First-principles data

CaFeCo8Si4 (I4/mcm) by DFT-r2SCAN → magnetic moment 0.84 μB/atom
C28H2O10N28S4 (C2/m) by G₀W₀@r²SCAN → calculated excess of the least direct gap over the band gap by G0W0, before the exciton 0.00 eV
Al4FeNaO8 (P2/m, no. 10) by r²SCAN+U → formation energy -2.91 eV/atom
WSi (P4/nmm, no. 129), (101) face by DFT-r2SCAN → surface energy 2.71 J/m2